1. Ta11V4 (P42/mnm), interstitial Ne: DFT-r2SCAN excess volume of the cell with one added Ne atom over the pristine cell 14.8 Å3, Ne-induced change in net cell magnetic moment (one atom added) 1.44 Bohr magnetons